tetragonal BaFGaSb (P4/nmm) by r2SCAN+rVV10 -> formation energy from the elements -1.94 eV atom⁻¹
monoclinic C₆H₆BrClKNO₃S (P2₁/c) by r2SCAN+rVV10 -> formation energy from the elements -0.43 eV atom⁻¹
Lu4CoCl5 (C2/m) by r2SCAN+rVV10 -> formation energy from the elements -1.77 eV atom⁻¹
Au13Al2 (P-1) by DFT-r2SCAN -> formation energy from the elements -0.12 eV atom⁻¹
Ta3Nb2W (Imma) by DFT-r2SCAN -> formation energy from the elements -0.03 eV atom⁻¹
monoclinic BrI₂V (C2/m) by r2SCAN+U+rVV10 -> formation energy from the elements -0.73 eV atom⁻¹
Y2Ni15Cu2 (R-3m) by DFT-r2SCAN -> formation energy from the elements -0.17 eV atom⁻¹
triclinic C₁₁H₁₆N₂O₂SiW (P-1) by r2SCAN+rVV10 -> formation energy from the elements -0.16 eV atom⁻¹